Calculated properties

| compound | system | functional | remark | result |
|---|---|---|---|---|
| La-for-Hf substitution in a monoclinic HfO2(010) stack with W(110) electrodes on both sides | 2.6 Å from the electrode's outer plane at interface 1, at a site bonded to 5 O, 9.4×10¹³ per cm² | PBEsol | one site in one model; not checked against measurements | defect formation energy at the Fermi energy of the electrode relative to double-hcp lanthanum and hcp hafnium -0.28 eV |
| substitutional nitrogen impurity (N_O) in amorphous InGaZnO4 | on O site, pre-defect bond distances 1.97 Å to Zn and 2.06/2.20/2.21 Å to In | r²SCAN | a learned potential made the glass; not checked against measurements, and a related check on crystals missed; a single hole may be bound too weakly; one site in one model | E_CBM - E(1-/0) 0.75 eV; E(1-/0) - E_VBM 0.50 eV |